Crystal; Case; Functional; Remark; Barrier to the wall stepping through the defect in the more favorable direction [eV]; Migration barrier for the domain-wall step through the defect, harder direction [eV]; Highest overall energy barrier for domain-wall motion past the defect in the easier direction [eV]; Largest overall uphill energy for the domain wall to get past the defect, harder of the two directions [eV]; Total barrier to moving the same area of domain wall with no defect present [eV]
La_Al at the 180° (10-10) domain wall in wurtzite AlN; the zigzag inversion boundary IDB*, charge 0, one defect per 93 Å² of wall, wall moving held flat; HSE06 on r²SCAN+rVV10 geometries; not checked against measurements; 3.425; 3.472; 3.542; 3.590; 3.071